| Compound | Symmetry | System | Theory | Remark | Electron work function [eV] |
|---|---|---|---|---|---|
| Nb2V3Mo2 (0001) | R-3m | 6.2 Å thick | SOGGA | - | 3.71 |
| PtAuGa2 | - | (110)-oriented film, ≈9-Å-thick layer with the outermost Ga substituted by In, indices in the ordered crystal's lattice basis | DFT-r2SCAN | - | 4.09 |
| VFeGa (110) | I4mm | 18.1 Å thick | DFT-r2SCAN | - | 4.73 |
| monoclinic V6C5 (110) | C2/m | 4.2 Å thick | DFT-PBEsol | - | 3.43 |
| Pt4Ni3Ga | I4/mmm | (100) surface, 5.8 Å film | HSE12s | doubtful: the cells may be in different spin or electronic states, so their differences needn't come from the stated change | 4.73 |
| CaCoNiGe2 (100) | I-4m2 | 7.9 Å thick | MVS | - | 4.16 |
| Ti2InN (11-20) | R-3m | 4.6 Å thick | r2SCAN+SOC | - | 3.77 |
| ScHfSn | - | (100)-oriented film, thickness ≈ 8 Å, indexed as {110} in the underlying tetragonal cell | DFT-r2SCAN | - | 3.82 |